r²SCAN gives a substitutional nickel dopant (NiRu) in fcc Ru (1/27 substitution) an a-axis length of 3.776 Å, an average of the 12 shortest interatomic distances from the doping site of 2.676 Å and a ΔV/V (per-atom volumes) of -0.688 %. r²SCAN gives a substitutional gold impurity at the iridium site (AuIr) in IrRhNi2 in I-4m2 (1/9 substitution) an a-axis length of 3.630 Å, a c-axis lattice parameter of 7.489 Å, an average of the 12 shortest interatomic distances from the doping site of 2.641 Å and a ΔV/V (per-atom volumes) of 0.766 %. r²SCAN gives Cr4BiSe8 in R-3m an a-axis length of 7.281 Å and a c-axis lattice parameter of 20.39 Å. PBEsol predicts that a (110) film of Ti3W2Zn (about 9 Å thick) has an a-axis length of 4.492 Å, a b-axis length of 9.193 Å, a mean NN distance of 2.639 Å and a geometric thickness (center to center of the outermost atoms) of 6.748 Å. PBEsol gives CaPt2AuO6 in C2/m an a-axis length of 7.188 Å, a b-axis length of 10.19 Å and a c-axis lattice parameter of 3.324 Å. r²SCAN predicts that Hg substituting for In in Mg2La3In in C2/m (1 in 4) has an a-axis length of 5.580 Å, a b-axis length of 16.82 Å, a c-axis lattice parameter of 3.988 Å, an average of the 8 shortest interatomic distances from the doping site of 3.387 Å and a ΔV/V (per-atom volumes) of -0.526 %. r²SCAN predicts that HfZr2 in P-62m has an a-axis length of 5.594 Å and a c-axis lattice parameter of 5.117 Å. r²SCAN gives P substituting for Te (site 1 of 2) in Cu2CdGeSTe3 in Cm (1 in 12) an a-axis length of 8.365 Å, a b-axis length of 8.440 Å, a c-axis lattice parameter of 7.115 Å, an average of the 4 shortest interatomic distances from the doping site of 2.349 Å and a ΔV/V (per-atom volumes) of -2.352 %. r²SCAN predicts that orthorhombic MgSnN2 has an a-axis length of 5.913 Å, a b-axis length of 6.878 Å and a c-axis lattice parameter of 5.477 Å. r²SCAN predicts that CaCu6As2 in P4/mmm has an a-axis length of 3.928 Å and a c-axis lattice parameter of 8.829 Å. r²SCAN predicts that a substitutional indium impurity at the titanium site (InTi) in CdTiO3 in Pmc21 (1/8 substitution) has an a-axis length of 7.748 Å, a b-axis length of 5.333 Å, a c-axis lattice parameter of 5.469 Å, an average of the 6 shortest interatomic distances from the doping site of 2.129 Å and a ΔV/V (per-atom volumes) of 2.518 %. r²SCAN gives a substitutional nickel impurity at the ruthenium site (NiRu) (next to 8 Ru and 4 Ti) in TiTaRu6 in P4/mmm (1/24 substitution) an a-axis length of 3.838 Å, a c-axis lattice parameter of 7.722 Å, an average of the 12 shortest interatomic distances from the doping site of 2.683 Å and a ΔV/V (per-atom volumes) of -0.596 %. r²SCAN predicts that WMoRu4Ir2 in Amm2 has an a-axis length of 4.354 Å, a b-axis length of 5.465 Å and a c-axis lattice parameter of 9.493 Å. PBEsol gives a substitutional copper impurity at the cobalt site (CuCo) in FeCoPtNi in Pmmm (doped with 25% copper) an a-axis length of 3.601 Å, a b-axis length of 3.630 Å, a c-axis lattice parameter of 3.669 Å, an average of the 12 shortest interatomic distances from the doping site of 2.588 Å and a ΔV/V (per-atom volumes) of 0.667 %. r²SCAN predicts that Zr2Pt2AlBi in Fdd2 has an a-axis length of 9.000 Å, a b-axis length of 9.006 Å and a c-axis lattice parameter of 12.70 Å. r²SCAN predicts that In2Ga5P3Sb4 in R3m has an a-axis length of 4.227 Å and a c-axis lattice parameter of 72.39 Å. r²SCAN gives a substitutional strontium impurity at the lanthanum site (Sr_La) in LaVNiP2 in I-4m2 (1/5 substitution) an a-axis length of 3.859 Å, a c-axis lattice parameter of 11.74 Å, an average of the 16 shortest interatomic distances from the doping site of 3.357 Å and a ΔV/V (per-atom volumes) of 0.526 %. r²SCAN gives In2Ga4P3As3 in P-4m2 an a-axis length of 4.034 Å and a c-axis lattice parameter of 17.18 Å. r²SCAN predicts that Ag2Cu3Al2 in P3m1 has an a-axis length of 2.791 Å and a c-axis lattice parameter of 29.67 Å. r²SCAN predicts that Sc3Pt7Si4 in P-1 has an a-axis length of 3.908 Å, a b-axis length of 7.765 Å and a c-axis lattice parameter of 8.181 Å. r²SCAN gives a substitutional phosphorus impurity at the oxygen site (PO) in ilmenite NiTiO3 in R-3 (1/24 substitution) (remark: not the ground state) an a-axis length of 5.076 Å, a c-axis lattice parameter of 13.90 Å, an average of the 4 shortest interatomic distances from the doping site of 2.251 Å and a ΔV/V (per-atom volumes) of 3.068 %. r²SCAN predicts that YbNiGa in Pnma has an a-axis length of 6.807 Å, a b-axis length of 4.233 Å, a c-axis lattice parameter of 7.244 Å, a crystallographic density D_x of 9.593 g/cm^3, a mean NN distance of 2.609 Å and a minimum interatomic distance of 2.488 Å. r2SCAN+rVV10 gives a substitutional indium impurity at the tin site (InSn) (site 1 of 2) in ZrSn3Se8 in P-1 (1/6 substitution) an a-axis length of 3.809 Å, a b-axis length of 6.663 Å, a c-axis lattice parameter of 12.80 Å, an average of the 6 shortest interatomic distances from the doping site of 2.744 Å and a ΔV/V (per-atom volumes) of -1.012 %. PBEsol predicts that Fe3Pt2Ni in P4/mmm has an a-axis length of 2.644 Å, a c-axis lattice parameter of 10.82 Å, a crystallographic density D_x of 13.53 g/cm^3, a mean NN distance of 2.567 Å and a minimum interatomic distance of 2.489 Å. r²SCAN predicts that YPd6Ga4 in P-6m2 has an a-axis length of 7.285 Å and a c-axis lattice parameter of 3.877 Å. r²SCAN predicts that Rh2CoAl in Fm-3m has an a-axis length of 5.924 Å, a crystallographic density D_x of 9.322 g/cm^3, a mean NN distance of 2.565 Å and a minimum interatomic distance of 2.565 Å. r²SCAN predicts that Ti2W4CN5 in P3m1 has an a-axis length of 2.879 Å and a c-axis lattice parameter of 16.87 Å. r²SCAN predicts that Ba2Rh in P42/mnm has an a-axis length of 7.248 Å, a c-axis lattice parameter of 4.665 Å, a crystallographic density D_x of 5.116 g/cm^3, a mean NN distance of 3.081 Å and a minimum interatomic distance of 3.081 Å. PBEsol gives a substitutional aluminum impurity at the indium site (AlIn) in Au4Zn3In in Pmma (1/4 substitution) (remark: doubtful: the k-mesh, or the interpolation on it, may be too coarse) an a-axis length of 8.671 Å, a b-axis length of 6.743 Å and a c-axis lattice parameter of 4.417 Å. r²SCAN predicts that a substitutional sodium impurity at the niobium site (NaNb) (12-fold site) in Nb5Te4 in I4/m (1/15 substitution) has an a-axis length of 10.36 Å, a c-axis lattice parameter of 3.725 Å, an average of the 12 shortest interatomic distances from the doping site of 3.081 Å and a ΔV/V (per-atom volumes) of 0.065 %. r²SCAN gives a substitutional zirconium impurity at the tungsten site (ZrW) (next to 1 Ge and 9 Si) in W3MoGeSi7 in Imm2 (1/9 substitution) an a-axis length of 4.580 Å, a b-axis length of 9.162 Å, a c-axis lattice parameter of 7.914 Å, an average of the 10 shortest interatomic distances from the doping site of 2.683 Å and a ΔV/V (per-atom volumes) of 1.689 %. r2SCAN+rVV10 gives a substitutional iron impurity at the tantalum site (FeTa) (next to 5 Se and 1 Te) in Ta2W2Se7Te in Pm (1/4 substitution) an a-axis length of 5.864 Å, a b-axis length of 3.385 Å, a c-axis lattice parameter of 13.18 Å, an average of the 6 shortest interatomic distances from the doping site of 2.556 Å and a ΔV/V (per-atom volumes) of -1.213 %.